Computed values

PBEsol gives the (100) surface of Sc₄SiTe₃ [I4/mmm] (thickness t = 5.7 Å) an electronic density of states near the Fermi level (within about 0.2 eV) of 0.591 states/eV per atom. PBEsol predicts that CdPt2Ga [Fmmm] has a cell volume per atom of 16 A^3/atom. SCAN+rVV10 predicts that palladium telluride (Pd₃Te₄) [C2/m] has an electronic density of states near the Fermi level (within about 0.4 eV) of 0.412 states/eV per atom. r2SCAN predicts that neutral V_Cl (2-fold site) in potassium magnesium chloride (KMgCl₃) [P4/mbm] (40-atom supercell) has an average outward displacement of the defect's nearest neighbors of -0.122 Å and a maximum change in position of a host atom of 0.133 Å. PBEsol gives YScCu₂ intermetallic [P4/mmm] a B0 of 87 GPa. r2SCAN gives Ca₄SbTe₂Br [Cccm] a calculated density of 4.015 g cm⁻³, an average nearest-neighbor distance of 3.126 Å, a cell length a of 8.990 Å, a unit-cell parameter b of 12.62 Å, a c of 8.999 Å and a mean nearest-neighbour (NN) distance of antimony for a coordination number of 6 of 3.105 Å. PET-OMat-S (machine-learned potential) predicts that cesium copper nickel arsenide (Cs₂CuNiAs₂) [P1] has a cell volume per atom of 31 A^3/atom. vdW-DF-cx predicts that yttrium scandium indium nitride (Y₃Sc₂InN₆) [Cmmm] (remark: doubtful: it includes the strain energy of another functional's geometry) has an E_form of -1.6 eV/atom. HSE06 predicts that Y3AlN4 [Pm-3m] has a calculated density of 5.441 g cm⁻³, an average nearest-neighbor distance of 2.372 Å, a cell length a of 4.743 Å, a mean nearest-neighbour (NN) distance of yttrium for a coordination number of 6 of 2.372 Å and a mean nearest-neighbour (NN) distance of aluminum for a coordination number of 6 of 2.372 Å. MACE-MPA-0 (machine-learned potential) predicts that a neutral Zr vacancy in Zr2Nb5C3 [R-3m] (40-atom cell, from the pure elements) has an energy of formation of 2.6 eV. HSE06 gives the (112̄0) surface of silver gallium telluride (AgGaTe₂) [R3m] (thickness t = 6.7 Å) an IP of 5.6 eV. r2SCAN gives neutral Na_Ba in NaBaHgBi intermetallic [F4̄3m] (32-atom supercell) a calculated maximum bandgap in the neighbourhood of the Fermi energy of 0.753 eV and a calculated electronic gap between occupied and empty levels of 0.000 eV. r2SCAN gives neutral V_C (next to 6 Ti) in titanium tantalum aluminum carbide (Ti₅TaAl₂C₄) [P3̄m1] (supercell size: 48 atoms, reference: pure elements) an energy of formation of 2.7 eV. LDA predicts that the (10-10) surface of In2Sn7 [P-31m] (14.8 Å film) has a work function Φ of 4.1 eV. HSE06 gives the (100) surface of barium hafnium selenide (Ba₂HfSe₄) [I4/mmm] (thickness t = 10.2 Å) a calculated band-gap energy of 2.0 eV. PBEsol gives the (110) surface of SrV2O6 [C2/m] (13.4 Å film) an IP of 6.6 eV. BEEF-vdW predicts that cesium copper niobium sulfide (Cs₂CuNbS₄) [Fddd] has a calculated band-gap energy of 2.1 eV. rev-vdW-DF2 predicts that Si₂S [P2₁/m] (remark: doubtful: it relaxed to a cell whose proportions differ from the given one's by over 8%) has a B0 of 39 GPa. HSE06 gives a neutral Ta-on-Mo antisite (site 1 of 7) in Ta2Mo13 [P-1] (30-atom cell, Mo-rich) (remark: doubtful: it includes the strain energy of another functional's geometry) an energy of formation of -0.1 eV. LDA gives the (010) surface of TiTaW₂ intermetallic [Imm2] (thickness t = 6.8 Å) a work function Φ of 4.9 eV. PBEsol gives Ag₃In intermetallic [I4/mmm] (remark: doubtful: the k-mesh, or the interpolation on it, may be too coarse) an electronic density of states near the Fermi level (within about 0.4 eV) of 0.300 states/eV per atom. PBEsol predicts that neutral V_W (site 2 of 2) in hP16-WB₃ (48-atom simulation cell, B-rich chemical potentials) has an energy of formation of 4.0 eV. MVS gives NbWMo₄ intermetallic [Cmm2] an electronic density of states near the Fermi level (within about 0.2 eV) of 0.473 states/eV per atom. r²SCAN+SOC gives ruthenium iridium silicide (Ru₇IrSi₈) [Fmmm] (remark: doubtful) an electronic density of states near the Fermi level (within about 0.4 eV) of 0.345 states/eV per atom. r2SCAN predicts that Te_Br (site 1 of 2) in Na₂AgSbBr₆ [R3] (sublattice concentration 1/24) has a cell length a of 7.295 Å, a c of 19.73 Å, a mean distance between the dopant and its 4 nearest neighbours of 3.029 Å and a change in average atomic volume of 1.033 %. MS0 predicts that Nb_Zr in zirconium tantalum aluminum carbide (ZrTa₂AlC₂) [P6₃/mmc] (sublattice concentration 1/8) has an electronic density of states near the Fermi level (within about 0.4 eV) of 0.284 states/eV per atom. DD-RSH-CAM gives InGaCrAlO6 [R3] a magnetic moment of 0.3 μ_B/atom. PET-OMAD-S+D3(BJ) (machine-learned potential) predicts that a neutral Sb interstitial in Ca3Bi2Sb [P-31m] (36-atom cell, from the pure elements) has an energy of formation of 0.8 eV. r2SCAN predicts that Hf_Zr in zirconium zinc nitride (Zr₃Zn₃N) [Fd3̄m] (sublattice concentration 1/12) has a cell length a of 12.07 Å, a mean distance between the dopant and its 2 nearest neighbours of 2.229 Å and a change in average atomic volume of -0.280 %. HSE03 gives yttrium platinum antimonide (Y₂Pt₉Sb) [P4/mmm] an electronic density of states near the Fermi level (within about 0.4 eV) of 0.405 states/eV per atom. r2SCAN predicts that Sc₄RhZnGa₂ intermetallic [R3̄m] has an electronic density of states near the Fermi level (within about 0.4 eV) of 0.490 states/eV per atom. Stillinger-Weber (force field) predicts that ordered Cd₀.₅Zn₀.₅S [P4̄m2] has a cell volume per atom of 22 A^3/atom.